DFT results

Within hybrid DFT (HSE06), Y on Zr's site next to interstitial H in HfZrO4 in Pc (net spin 1 μB at charge -1 and 0 μB at charge -2, in a metastable form at charge -1) (remark: one charge is never the lowest (negative U); such barriers missed their lab check, and real ones can be far lower) is found to have a Marcus electron-capture barrier, q = -1 of 0.13 eV. CH3CH2I* → CH2CH2I* + H* on Ru(0001) already carrying 2.9 × 10¹⁴ CH2CHCH2/cm² (simulation cell of 1.02 nm² in the surface plane) was studied in rev-vdW-DF2, where its d(C–H) at the transition state for the bond being cleaved equals 1.54 angstrom, its abs(ν_imag) at the TS, rigid slab equals 958 cm^-1, its Bader charge on the adsorbate in the transition state (net) equals -0.21 e and its ZPVE correction to the forward barrier height equals -0.18 eV. Within hybrid DFT (HSE06), H at an interstitial site complexed with Zr replacing Si in alpha-quartz SiO2 (M_tot = 1 μ_B at q = 0, M_tot = 0 μ_B at q = -1, metastable state at q = -1) (remark: one charge is never the lowest (negative U); one vibration describes it poorly; such barriers missed their lab check, and real ones can be far lower) is found to have a ΔEb for electron capture, q = 0 (classical, from potential energy curves along the configuration coordinate) of 0.15 eV, a Marcus electron-capture barrier, q = 0 of 0.03 eV and an activation barrier for capture of a hole at charge -1, Marcus model of 0.57 eV. The reaction F* + SiF3* → SiF4 (ligand's removal by a reducing agent's fragment; following SiF4 → SiF3* + F*; the grafted Si is bonded to three W of the surface) on bare W(110) (1.13 nm² cell) was studied in r2SCAN+rVV10, where its ΔZPE of reaction (to separated products) equals 0.03 eV.